DFT results

Ti3InGa2 (P4/mmm)
functional: r2SCAN
bulk modulus: 119 GPa

monoclinic calcium pyrotantalate (Ca2Ta2O7) (No. 12)
functional: r2SCAN
bulk modulus: 97 GPa

tetragonal barium manganese carbide (BaMn2C2) (No. 139)
functional: r2SCAN
bulk modulus: 88 GPa

BaSrOTe (P4/nmm)
functional: r2SCAN+rVV10
bulk modulus: 44 GPa